{"formula": "Mg2Sc6N", "sg": "Fm-3m", "xc": "MACE-MPA-0 (machine-learned potential)", "bulk modulus [GPa]": 64}
{"formula": "orthorhombic ZnAu8Hf2", "sg": "Immm", "xc": "PBEsol", "bulk modulus [GPa]": 161}
{"formula": "monoclinic WZn2O4", "sg": "C2/c", "xc": "PET-MAD-S 1.6 (machine-learned potential)", "bulk modulus [GPa]": 86}
{"formula": "orthorhombic SnAl2PbO6", "sg": "Amm2", "xc": "PBEsol", "bulk modulus [GPa]": 140}
{"formula": "In3GaBNP4", "sg": "Cm", "xc": "PET-MAD-S 1.6 (machine-learned potential)", "bulk modulus [GPa]": 85}
{"formula": "cubic AgBC4P4", "sg": "P-43m", "xc": "r2SCAN", "bulk modulus [GPa]": 29}
{"formula": "hexagonal GaV4MgC2", "sg": "P-6m2", "xc": "PBEsol", "bulk modulus [GPa]": 151}
{"formula": "triclinic Ba4Si2SeS7", "sg": "P1", "xc": "MACE-MPA-0 (machine-learned potential)", "bulk modulus [GPa]": 29}
{"formula": "hexagonal Cu2CaSi", "sg": "P63/mmc", "xc": "PET-OMAD-S (machine-learned potential)", "bulk modulus [GPa]": 66}
{"formula": "trigonal Zn2BeTe3", "sg": "P3m1", "xc": "r2SCAN", "bulk modulus [GPa]": 52}
{"formula": "Mg3Ir2RhIn3", "sg": "P-62m", "xc": "PBEsol", "bulk modulus [GPa]": 117}
{"formula": "rhombohedral CuCo", "sg": "R-3m", "xc": "EAM (force field)", "bulk modulus [GPa]": 141}
{"formula": "rhombohedral Ca2CsO6I", "sg": "R3", "xc": "SevenNet-0 (machine-learned potential)", "bulk modulus [GPa]": 67}
{"formula": "monoclinic Ag6AuCu3", "sg": "C2", "xc": "EAM (force field)", "bulk modulus [GPa]": 121}
{"formula": "tetragonal Zn4MgSe5", "sg": "I-4", "xc": "PET-OMat-S (machine-learned potential)", "bulk modulus [GPa]": 54}
{"formula": "MgZnSnO4", "sg": "Imma", "xc": "rigid-ion Morse (force field)", "bulk modulus [GPa]": 146}